Calculated properties

When the dissociation of adsorbed AlFI2 into adsorbed AlI2 and F on the Al/Ni-terminated NiAl(110) surface is calculated with rev-vdW-DF2, the stretched Al-F bond length in the TS geometry (bond breaking) is 2.84 Å, the absolute value of the transition-state imaginary frequency, frozen slab is 82 cm-1, the q_Bader(ads) at the TS is -0.45 e and the zero-point energy correction to the forward activation energy is -0.02 eV.

When the reaction Al(CH3CH(CH2)CH3)F2* → Al(CH3CH(CH2)CH3)F* + F* on Al/Ir-terminated IrAl(110) is calculated with rev-vdW-DF2, the stretched Al-F bond length in the TS geometry (bond breaking) is 3.09 Å, the absolute value of the transition-state imaginary frequency, frozen slab is 64 cm-1, the q_Bader(ads) at the TS is -0.37 e and the zero-point energy correction to the forward activation energy is -0.01 eV.

When the surface reaction AlHF2_ads → AlHF_ads + F_ads on single-crystal W(110) is calculated with rev-vdW-DF2, the stretched Al-F bond length in the TS geometry (bond breaking) is 3.18 Å, the absolute value of the transition-state imaginary frequency, frozen slab is 76 cm-1, the q_Bader(ads) at the TS is -0.48 e and the zero-point energy correction to the forward activation energy is -0.02 eV.

When the surface reaction AlF3_ads → AlF2_ads + F_ads on single-crystal Rh(211) is calculated with rev-vdW-DF2, the stretched Al-F bond length in the TS geometry (bond breaking) is 2.56 Å, the absolute value of the transition-state imaginary frequency, frozen slab is 148 cm-1, the q_Bader(ads) at the TS is -0.07 e and the zero-point energy correction to the forward activation energy is -0.03 eV.

We ran rev-vdW-DF2 on the dissociation of adsorbed AlF3 into adsorbed AlF2 and F on the Al/Rh-terminated RhAl(110) surface and found that its stretched Al-F bond length in the TS geometry (bond breaking) is 3.06 Å, its absolute value of the transition-state imaginary frequency, frozen slab is 75 cm-1, its q_Bader(ads) at the TS is -0.56 e and its zero-point energy correction to the forward activation energy is -0.03 eV.

We ran rev-vdW-DF2 on the reaction Al(N(CH3)2)F* → Al(N(CH3)2)* + F* on Al-terminated RuAl(100) and found that its stretched Al-F bond length in the TS geometry (bond breaking) is 3.48 Å, its absolute value of the transition-state imaginary frequency, frozen slab is 103 cm-1, its q_Bader(ads) at the TS is -1.43 e and its zero-point energy correction to the forward activation energy is -0.03 eV.

We ran rev-vdW-DF2 on the surface reaction Al(N(CH3)2)F2(ads) → Al(N(CH3)2)F(ads) + F(ads) on aluminum-terminated Al3Ti(110) and found that its stretched Al-F bond length in the TS geometry (bond breaking) is 3.18 Å, its absolute value of the transition-state imaginary frequency, frozen slab is 118 cm-1, its q_Bader(ads) at the TS is -1.47 e and its zero-point energy correction to the forward activation energy is -0.03 eV.

We ran rev-vdW-DF2 on the reaction AlH3F* → AlH3* + F* on Al-terminated γ-TiAl(110) (remark: the barrier may be far too high, as the path may not begin at the reactant's lowest pose) and found that its stretched Al-F bond length in the TS geometry (bond breaking) is 3.32 Å, its absolute value of the transition-state imaginary frequency, frozen slab is 83 cm-1, its q_Bader(ads) at the TS is -1.95 e and its zero-point energy correction to the forward activation energy is -0.02 eV.

When the reaction Al(CH3)F2* → Al(CH3)F* + F* on Al/Co-terminated CoAl(110) is calculated with rev-vdW-DF2, the stretched Al-F bond length in the TS geometry (bond breaking) is 2.68 Å, the absolute value of the transition-state imaginary frequency, frozen slab is 122 cm-1, the q_Bader(ads) at the TS is -0.45 e and the zero-point energy correction to the forward activation energy is -0.02 eV.